Computed values

| compound | symmetry | functional | result |
|---|---|---|---|
| α-K2Hg3Sn2S8 | - | r²SCAN+rVV10 | distance between the nearest tin and sulfur atoms 2.35 angstrom; distance between the nearest mercury and sulfur atoms 2.36 angstrom; distance between the nearest potassium and sulfur atoms 3.20 angstrom |
| C8H15AlN4O8P2 | P-1 | r²SCAN+rVV10 | distance between the nearest oxygen and hydrogen atoms 1.03 angstrom; distance between the nearest nitrogen and hydrogen atoms 1.04 angstrom; distance between the nearest carbon and hydrogen atoms 1.08 angstrom; distance between the nearest carbon and nitrogen atoms 1.33 angstrom; distance between the nearest phosphorus and oxygen atoms 1.49 angstrom; distance between the nearest aluminum and oxygen atoms 1.73 angstrom |